First-principles data

Sc2Pt8P (P4/mmm), external pressure of 1.5 GPa by DFT-r2SCAN → density of states within about 0.4 eV of the Fermi level 0.367 states/eV per atom
HgZn4S3Se2 (Imm2) by optB88-vdW → calculated band gap 0.74 eV
Ag2Ni (P-3m1) by vdW-DF2 → density of states within about 0.2 eV of the Fermi level 0.852 states/eV per atom, mean Fermi velocity 3.725 10⁵ m/s
ZnHg2SSe2 (P3m1), external pressure of 6 GPa by DFT-r2SCAN → volume 19.8 Å³ per atom
CaLaFe4Ge4 (P4/mmm) by DFT-HSE06 (remark: doubtful: the cell isn't fully relaxed) → calculated band gap 0.00 eV
MnS2 (P-3m1), +1.2% biaxial strain in the (0001) plane by rev-vdW-DF2 → lattice constant a 3.358 Å, lattice constant c 5.276 Å, density 3.837 g/cm³, mean distance to the nearest neighbour 2.331 Å, shortest distance from S to its first shell of neighbours 2.331 Å, longest distance from S to its first shell of neighbours 2.331 Å; vs experimental value: unstrained MnS2 (hauerite, Pa-3): density = 3.5 g/cm³ (specific gravity of natural mineral)
CsK2TlCl4 (P2/m), ε_biax = +1.5% in the (010) plane by DFT-r2SCAN → lattice constant a 8.036 Å, lattice constant b 4.508 Å, lattice constant c 8.163 Å, density 3.312 g/cm³, mean distance to the nearest neighbour 3.203 Å, shortest distance from K to its first shell of neighbours 3.120 Å
Mg4Zn3O7 (R-3m) by rigid-ion Morse (force field) → elastic constant C44 102.0 GPa, Poisson's ratio (Hill average) 0.251, longitudinal speed of sound in a polycrystal 7.855 km/s, transverse speed of sound in a polycrystal 4.528 km/s, elastic Debye temperature 711.3 K
C14H16Cu2N8S4 (P-1), external pressure of 1 GPa by HLE16 → magnetic moment 0.05 μB per atom
Nb2V3Mo (R-3m), -2% biaxial strain in the (0001) plane by DFT-PBEsol → volume 15.0 Å³ per atom
Nb6WSi (Pm-3), lattice fixed to that of V6WSi by HSEsol → density of states within about 0.2 eV of the Fermi level 0.413 states/eV per atom
SnSi4C (P3m1), ε_biax = -2% in the (0001) plane by DFT-HSE06 → calculated band gap 0.00 eV
Zr3Pt2NiSi3 (P3m1), lattice fixed to that of Ti3Pt2NiSi3 by DFT-PBEsol → elastic constant C13 206.3 GPa, elastic constant C33 399.9 GPa, elastic constant C44 89.88 GPa, Poisson's ratio (Hill average) 0.351, longitudinal speed of sound in a polycrystal 6.400 km/s, transverse speed of sound in a polycrystal 3.064 km/s
Sc4PdPt2Ga (R-3m), -0.75% [0001] uniaxial strain by SevenNet-0 (machine-learned potential) → energy relative to the unstrained cell 0.148 meV/atom, uniaxial stress, positive in tension -0.333 GPa
C12H30I4N2 (C2/m), at 6 GPa by DFT-HSE06 → calculated smallest direct gap 2.819 eV
hcp Cu, ε_biax = +1.5% in the (0001) plane by M11-L → density of states within about 0.2 eV of the Fermi level 0.282 states/eV per atom, mean Fermi velocity 11.62 10⁵ m/s